First-principles data

TiS in No. 187, n-type carriers | r2SCAN + spin-orbit coupling (remark: The undoped crystal's own electrons and holes change the coefficient by 10 μV/K or more up to 10²¹ per cm³ at 300 K, up to 10²¹ at 600 K and up to 10²¹ at 900 K, and the second set's often at heavier doping and lower temperature too. Those values, of which some even have their sign reversed, hang on the overlap, and on giving electrons and holes the same relaxation time. r2SCAN can close a real gap. HSE06 gives these bands no gap) | S at carrier concentration 1e+18 cm⁻³ and T = 900 K: 32 μV/K | S at carrier concentration 1e+19 cm⁻³ and T = 900 K: 32 μV/K | S at carrier concentration 1e+20 cm⁻³ and T = 900 K: 27 μV/K | S at carrier concentration 1e+21 cm⁻³ and T = 900 K: -23 μV/K
Th2Re2Si2C in No. 12, hole carriers | HSE06 + spin-orbit coupling | S at carrier concentration 1e+18 cm⁻³ and T = 900 K: -15 μV/K | S at carrier concentration 1e+19 cm⁻³ and T = 900 K: -14 μV/K | S at carrier concentration 1e+20 cm⁻³ and T = 900 K: -9 μV/K | S at carrier concentration 1e+21 cm⁻³ and T = 900 K: 40 μV/K